Compound	Symmetry	Case	Functional	Remark	κ<sub>L</sub> at 300 K with 1 × 10²¹ defects/cm³ [W m⁻¹ K⁻¹]
3C-silicon carbide	F-43m	Ir<sub>Si</sub>, q = +1, without phonon-carrier scattering	HSE06 (partly with r2SCAN force constants) + T-matrix and Boltzmann transport	the same calculation in r2SCAN missed its lab check on dopants that give free carriers; the defect's scattering is probably a little low; rough, as it's largely extrapolated to long waves; from a small supercell, whose images affect the defect strongly	47.3